Computed values

An O atom (bonded to 2 In and 1 Zn; 3.45 Å from the defect) at an O vacancy holding one H (charge -1; as H on metal; the missing O was bonded to 3 In and 1 Ga; nearest metals Zn at 1.4 Å, In at 1.8 Å, In at 2.3 Å, Ga at 3.0 Å and Ga at 3.5 Å) in amorphous InGaZnO4 with a low mass density of 5.53 g cm⁻³ was studied in HSE06 on r2SCAN geometries (remark: such values missed their lab check; a learned potential made the glass; metals trap two of the electrons, and in HSE06 such forms are almost never as stable as charge +1; includes a lasting rearrangement of the glass), where its ¹⁷O quadrupolar coupling constant C_Q equals 4.81 MHz.